DFT results

With DFT-HSE06, we obtain for monoclinic gold silver sulfide AuAg₂S₂ [C2/m] a calculated band-gap energy of 0.00 eV. Calculations on orthorhombic Mo-Ru-Ir-Pt compound Mo₃RuIrPt [Amm2] (-2.4% uniaxial strain along [001]) with DFT-r2SCAN yield an atomic volume of 14.8 Å^3/atom. Calculations on LaPt3Ge [P4mm] with DFT-HSE06 yield a heat of formation of -1.09 eV/atom. Calculations on MoSn2 [Fddd] with DFT-PBEsol yield a bulk modulus B of 130 GPa. With DFT-PBEsol, we obtain for orthorhombic Ca-Pt-Al compound CaPtAl₂ [Cmcm] a DOS within ~0.2 eV of EF of 0.408 states/eV per atom. Calculations on trigonal mercury hafnium nitride HgHfN₂ [P3m1] with DFT (LDA) (remark: without LO-TO splitting) yield an ω_max(Γ) of 673 cm^-1. With QSGW, we obtain for rhombohedral Ba₂BiSbO₆ [R3̄] a calculated band-gap energy of 3.81 eV. Calculations on Ti3MoAl2 [Cmmm] with DFT-PBEsol yield an atomic volume of 15.6 Å^3/atom. Calculations on orthorhombic Ba-Zn-Al compound Ba₂ZnAl [Imm2] with DFT-PBEsol yield a lowest ω_opt(Γ) (< 0 if imaginary) of 50.19 cm^-1. With GFN1-xTB (tight binding), we obtain for orthorhombic silicon [Cmcm] (remark: doubtful) a DOS within ~0.4 eV of EF of 0.659 states/eV per atom and a total energy with respect to the Pm3̄m structure of -2.92 meV per atom. Calculations on β-zinc pyrovanadate (-4.5% biaxial strain in the (001) plane) with HSEsol yield a calculated band-gap energy of 3.61 eV. With DFT-r2SCAN, we obtain for tetragonal Nb-Ru-Al compound NbRu₂Al [P4/mmm] (-0.5% biaxial strain in the (100) plane) a lattice parameter c of 6.040 angstrom, a theoretical density of 9.220 g/cm^3, an average nearest-neighbor distance ⟨dNN⟩ of 2.652 angstrom, a shortest bond length from Al to its first coordination sphere of 2.642 angstrom, a distance from aluminum to the furthest atom in its first coordination sphere of 2.642 angstrom and a lattice strain perpendicular to the (100) planes of 0.366 %. With DFT-r2SCAN, we obtain for trigonal PbGe₃C₂ [P3m1] (-0.75% biaxial strain in the (11-20) plane) an a-axis length of 3.657 angstrom, a lattice parameter c of 9.111 angstrom, a theoretical density of 7.026 g/cm^3, an average nearest-neighbor distance ⟨dNN⟩ of 2.053 angstrom, a shortest bond length from Ge to its first coordination sphere of 1.942 angstrom and a distance from germanium to the furthest atom in its first coordination sphere of 2.200 angstrom. With PBEsol+SOC, we obtain for Ba3Fe2GeO9 [P-3m1] a highest spin magnetic moment among all atomic sites of 3.140 Bohr magnetons and a maximum absolute local orbital moment of 0.019 Bohr magnetons. Calculations on orthorhombic cesium rubidium lithium bromide CsRbLi₂Br₄ [Imm2] (+3.6% shear strain between [100] and [010]) with r²SCAN+D3(BJ) yield a calculated band-gap energy of 4.95 eV. Calculations on rhombohedral lanthanum zinc platinum oxide La₂ZnPtO₆ [R3̄] with DFT-PBEsol yield a heat of formation of -2.28 eV/atom. Calculations on tetragonal tin lead silicide SnPb₂Si₁₃ [P4̄2m] (+2.4% biaxial strain in the (001) plane) with DFT-PBEsol yield an atomic volume of 23.4 Å^3/atom. Calculations on InBi [P4/nmm] (+1.6% biaxial strain in the (110) plane) with PET-MAD-S 1.6 (machine-learned potential) (remark: doubtful: it relaxed to a cell whose proportions differ from the given one's by over 8%) yield a strain energy of 1.284 meV per atom and an average of the two in-plane principal stresses (tension taken as positive) of 0.424 GPa. Calculations on cubic zirconium ruthenium iron silicide ZrRuFeSi [F4̄3m] with DFT-r2SCAN yield a theoretical density of 8.260 g/cm^3, an average nearest-neighbor distance ⟨dNN⟩ of 2.622 angstrom, an a-axis length of 6.056 angstrom and an average of the 8 shortest interatomic distances from the Si site of 2.622 angstrom. With DFT-r2SCAN, we obtain for tetragonal Zr-Hf-Co compound ZrHf₄Co [P4/mmm] (+2.4% uniaxial strain along [001]) a DOS within ~0.2 eV of EF of 1.057 states/eV per atom, a strain energy of 2.293 meV per atom and a stress along the uniaxial loading direction (positive for tension) of 1.694 GPa. Calculations on TiAl3Cu12 [Fmm2] (+1% uniaxial strain along [100]) with DFT-r2SCAN yield a DOS within ~0.4 eV of EF of 0.299 states/eV per atom, a strain energy of 0.826 meV per atom and a stress along the uniaxial loading direction (positive for tension) of 2.326 GPa. Calculations on monoclinic silver mercury indium telluride AgHgInTe₃ [Cm] (Cm order with 57% unlike pairs) with DFT-PBEsol yield a heat of formation of -0.18 eV/atom. Calculations on cubic Ti-Ir-Co-Al compound TiIrCoAl [F4̄3m] with DFT-PBEsol yield a lowest ω_opt(Γ) (< 0 if imaginary) of 187.9 cm^-1. Calculations on Zn2Cd2SSe3 [P-421m] with DFT-HSE06 yield a theoretical density of 5.177 g/cm^3, an average nearest-neighbor distance ⟨dNN⟩ of 2.481 angstrom, an a-axis length of 5.826 angstrom, a lattice parameter c of 11.80 angstrom and an average of the 4 shortest interatomic distances from the Cd site of 2.614 angstrom.